Calculated properties

compound, space group, theory, "resistivity × MFP, worst axis [×10⁻¹⁶ Ω m²]"
ordered CaPt2In0.5Al1.5, P-4m2, DFT (r2SCAN), 27.9
Sc-Au-Sn compound Sc4Au3Sn, R-3m, DFT (r2SCAN), 20.6
Mg-In-Bi compound Mg3In2Bi, P4/mmm, DFT (r2SCAN), 12.6
Mn-Pt-Zn compound MnPtZn, P-62m, DFT (r2SCAN), 27.5
Y-Rh-Cu compound Y6Rh5Cu, Cmmm, DFT (r2SCAN), 16.7
Y-Zn compound Y2Zn, I4/mmm, DFT (r2SCAN), 31.6
Ba-Y-Zn compound BaY4Zn5, P4/mmm, DFT (r2SCAN), 32.4
Hf6CP2, P21/c, DFT (r2SCAN), 39.7
Zr-Ni-Ga compound Zr3Ni2Ga4, C2/m, DFT (r2SCAN), 37.4
NbRuGe (niobium ruthenium germanide), Pnma, DFT (r2SCAN), 20.4
Ca8Si11 (calcium silicide), Imm2, DFT (r2SCAN), 89.8
BaNi4As3 (barium nickel arsenide), P4/mmm, DFT (r2SCAN), 74.4